Calculated properties

r2SCAN+rVV10 predicts that TaS2Cl2 (space group C2/m) has a crystallographic density D_x of 4.88 g cm⁻³, an E_hull (compound itself excluded from the hull) of 25 meV per atom and an energy of cohesion of 4.66 eV atom⁻¹.
r2SCAN predicts that Y6Mg7Ga8O28 (space group P-1) has a crystallographic density D_x of 4.83 g cm⁻³, an E_hull (compound itself excluded from the hull) of 51 meV per atom and an energy of cohesion of 5.71 eV atom⁻¹.
r2SCAN gives AgNiF4 (space group Cmmm) a crystallographic density D_x of 5.27 g cm⁻³, an E_hull (compound itself excluded from the hull) of 42 meV per atom, an energy of cohesion of 3.59 eV atom⁻¹ and a total density of states (TDOS) at E_F of 0.29 per eV per atom.
r2SCAN gives ErAl3C3 (space group P63/mmc) a crystallographic density D_x of 5.48 g cm⁻³ and an E_hull (compound itself excluded from the hull) of -115 meV per atom.